First-principles data

Task: estimate the HSE03+SOC result for Pt₂SnSi₂ (P6₃/mmc, hexagonal).
Answer: D(E) averaged from about 0.2 eV below to about 0.2 eV above EF 0.238 states/eV per atom